With optB88-vdW, we obtain for Pd<sub>2</sub>W in Immm (+3% biaxial strain parallel to (001)) (remark: without LO-TO splitting) an ω<sub>max</sub>(Γ) of 219 1/cm. With HSE, we obtain for CuPt<sub>4</sub> in I4/mmm a theoretical bandgap of 0.00 eV. With B3PW91, we obtain for BeO in F-43m (at 2 GPa) a theoretical smallest direct gap of 9.887 eV. When BeO (P63mc) at ambient pressure is measured, the band gap is 10.5 eV (300 K, average over anisotropy). With MN15, we obtain for MgSc2HfO6 in R3 a theoretical bandgap of 8.19 eV. With PET-MAD-S 1.6 (machine-learned potential), we obtain for Cl<sub>2</sub>NNa<sub>5</sub> in R-3m a formation energy from the elements of -0.95 eV per atom. Calculations on CoAsTe in Pmn21 with SevenNet-0 (machine-learned potential) yield an average volume per atom of 18.5 A^3/atom. With TM, we obtain for AgGaZr<sub>6</sub> in Pm-3 an average volume per atom of 20.7 A^3/atom. Calculations on Ga<sub>2</sub>Ru in Fddd with PET-OMat-S (machine-learned potential) yield an average volume per atom of 14.5 A^3/atom. With GGA-PBEsol, we obtain for CrCo3 in Pm-3m (remark: doubtful) an average volume per atom of 10.2 A^3/atom. Calculations on O<sub>4</sub>Ra<sub>3</sub>Sr in Cmmm with optPBE-vdW yield an average volume per atom of 22.4 A^3/atom. With GGA-PBEsol, we obtain for AuLaMgZn in Imm2 a theoretical bandgap of 0.00 eV. Calculations on B19 PtV with r²SCAN yield a formation energy from the elements of -0.60 eV per atom. Calculations on Ag<sub>3</sub>As<sub>2</sub>FrRb<sub>2</sub> in R-3m with r²SCAN (remark: without LO-TO splitting) yield an ω<sub>max</sub>(Γ) of 229 1/cm. With MGGAC, we obtain for InGaPSb in P3m1 (-3% biaxial strain in the (0001) plane) a theoretical bandgap of 0.00 eV. Calculations on AlIn<sub>2</sub>Sc in P4/mmm with vdW-DF2 (remark: without LO-TO splitting) yield an ω<sub>max</sub>(Γ) of 186 1/cm. With PET-MAD-S 1.6 (machine-learned potential), we obtain for CaHgF4 in P4/mmm (1 + 1 superlattice) a VRH shear modulus G of 31.60 GPa, a Young's modulus (Voigt–Reuss–Hill average) of 85.14 GPa, a polycrystalline Poisson's ratio ν (Hill average) of 0.347, an aggregate compressional wave velocity V<sub>P</sub> of 4.623 km s⁻¹, a transverse wave speed c<sub>T</sub> in a polycrystalline solid of 2.238 km s⁻¹ and a Debye characteristic temperature from elastic data of 311.5 K.